Calculated properties

Formula & System & Theory & Remark & Result \\
\hline
boundary in a bicrystal of WC-type TaN twinned on (33$\bar{6}$2) & - & r²SCAN + Landauer transport & this method missed its lab check on pure metals' clean boundaries; sensitive to the cell, as the crystal has few channels & specific resistance 50.9 fΩ m²; mean electron reflection probability 63.3 %; Landauer conductance per area 0.01243 ×10¹⁵ S/m² \\
electron-attachment-induced cleavage of vapor-phase Mg(CF$_{3}$)Cl into neutral Mg(CF$_{3}$) and the atomic chlorine anion & - & ωB97M-V//ωB97X-D3(BJ) & not checked against measurements & thermochemical threshold energy at 0 K 1.20 eV \\
neutral Cr atom interacting with a neutral Au atom in vacuum & zero of energy at infinitely separated atoms, lowest electronic state obtained & scalar-relativistic PBE0 & not checked against measurements & interaction energy (0.3 Å apart) 10466.4 eV; interaction energy (0.35 Å apart) 6965.2 eV; interaction energy (0.4 Å apart) 4739.4 eV; interaction energy (0.45 Å apart) 3327.3 eV; interaction energy (0.5 Å apart) 2404.2 eV; interaction energy (0.6 Å apart) 1319.1 eV \\
added Ga atom in a-SiN:H (H content 20 at.%) & total cell charge 0, mean over cells of the lowest-energy site & r2SCAN & the glass is a bond-switching model; the guest binds to a flaw of the glass in some cells & Bader charge of Ga 0.91 e; net spin moment 1 μB \\
Ti-site co-substituted SrTiO$_{3}$ perovskite (1 Al + 1 Ta, 8-f.u. cell) & minimum-energy configuration among those sampled, fully optimized, Pm symmetry, a ≤ b ≤ c in pseudocubic notation, monodomain, clamped-cell response at 0 K & PBEsol & the same calculation in r2SCAN+rVV10 missed its lab check; a very soft mode makes the permittivity uncertain along one axis; functionals disagree over twofold along one direction; the cell is polar, so this may be a frozen ferroelectric's response; omits the quantum motion that keeps real SrTiO3 non-polar & mean static permittivity 228; static permittivity along a 96.9; static permittivity along b 96.0; static permittivity along c 490 \\
a free-standing (001) film of 6 cation layers cut from tetragonal (P42/nmc) HfO2 & indexed on a 3.6 × 3.6 × 5.2 Å cell, with 1 HCl taken up on each face per 25 Å² cell & r²SCAN on r²SCAN+rVV10 geometries & not checked against measurements; the film left that phase as it relaxed, and what it became depends on the search; sensitive to the arrangement of H & magnitude of the difference between its faces' vacuum levels 0.22 eV \\
neutral Sc atom interacting with a neutral Sr atom in vacuum & interaction energy as a fraction of the bare internuclear repulsion, lowest state identified & scalar-relativistic r²SCAN & not checked against measurements & screening function (0.6 Å apart) 0.0426; screening function (0.7 Å apart) 0.0308; screening function (0.8 Å apart) 0.0224; screening function (0.9 Å apart) 0.0161; screening function (1 Å apart) 0.0117; screening function (1.1 Å apart) 0.00865 \\
wurtzite GaN with Zn on 16.7% of the cation sites and Sn on 16.7% of the cation sites & stress-free, one quasi-random Ga32Zn8Sn8N48 cell, single domain & r2SCAN & not checked against measurements & elastic constant C11 312 GPa; elastic constant C12 124 GPa; elastic constant C13 93 GPa; elastic constant C33 338 GPa; elastic constant C44 81 GPa \\
the reaction NHNH* → NHN* + H* on W(110) & - & r²SCAN+rVV10//rev-vdW-DF2 & not checked against measurements & reaction energy (each species adsorbed separately) -0.61 eV \\
Ge–Ge bond oxidation in Ge(GeH$_{3}$)F$_{2}$-GeH$_{3}$ (a germanium cluster model) by H$_{2}$O$_{2}$ in aqueous solution & multistep oxidation in 1 M etchant with 3 extra explicit solvent waters & r²SCAN-D4/SMD//B3LYP-D4 & this method missed its lab check & Gibbs energy of the reactant complex relative to the separated reactants (25 °C) 21.3 kJ/mol; Gibbs energy of the first transition state relative to the separated reactants (Ge-O forms and 2 H transfers, 25 °C) 36.8 kJ/mol; Gibbs energy of the intermediate relative to the separated reactants (adduct, 25 °C) 38.2 kJ/mol; Gibbs energy of the second transition state relative to the separated reactants (Ge-O forms, Ge-Ge breaks and O-O breaks, 25 °C) 69.1 kJ/mol; Gibbs energy of the product complex relative to the separated reactants (25 °C) -351.5 kJ/mol \\
gas-phase dissociative ionization e⁻ + GaMe(OH2) → GaMe⁺ + H2O + 2 e⁻ & - & ωB97M-V//ωB97X-D3(BJ) & not checked against measurements & thermochemical threshold energy at 0 K 8.02 eV \\
α-cristobalite SiO2(101) with 4.9 F per nm² & etch step (*O)SiF3 + HF(g) + HF(g) → *OH + HF(g) + SiF4(g) (HF breaking the last Si-O back bond, with a second HF as the proton's relay; once the site has reacted with 2 HF), 1.63 nm² cell & HSE06-D3(BJ)//r²SCAN+rVV10 & - & computed gap of the thin slab with its surface states (before the step) 8.10 eV; highest occupied level of the slab (before the step, relative to vacuum) -10.12 eV; lowest unoccupied level of the slab (before the step, relative to vacuum) -2.02 eV; computed gap of the thin slab with its surface states (at the transition state) 8.06 eV; computed gap of the thin slab with its surface states (after the step, with any gaseous product gone) 8.00 eV; highest occupied level of the slab (after the step, with any gaseous product gone, relative to vacuum) -10.08 eV \\